Calculated properties

B diffusion along the coincidence-site-lattice interface between Mo(110) and β-Si<sub>3</sub>N<sub>4</sub>(0001), 15:2 lattice match, 19.5° rotation, strains of 3.6% and 1.5% in Si<sub>3</sub>N<sub>4</sub> | r2SCAN (remark: this method missed its lab check; an idealized interface) | energy of the substitutional B above the most stable state of B there: 0.68 eV